Simulation summary

## zinc cadmium indium sulfide (Zn<sub>2</sub>Cd<sub>3</sub>In<sub>2</sub>S<sub>8</sub>) (space group F222)
r²SCAN0 results
computed band-gap energy: 3.16 eV